MgZnO2 (Pmc21) with 12.5% of the Mg sites occupied by Sn (2.6×10²¹ cm⁻³), ordered alloy, periodic array of neutral dopants, at the undoped r2SCAN lattice, no spin-orbit coupling by HSE06 on r2SCAN geometries (remark: not checked against measurements; the host is distorted throughout the cell) => theoretical lowest in-gap IB mean energy, E − E_VBM 0.16 eV, theoretical EIB,bottom − EV for the lowest impurity band in the gap 0.03 eV, theoretical lowest in-gap IB top above the VBM 0.24 eV, filling fraction of the lowest-lying in-gap impurity band 100 %, fraction on Sn of the lowest impurity band in the gap 0.0 %, share on Sn's neighbours of the lowest impurity band in the gap 24 %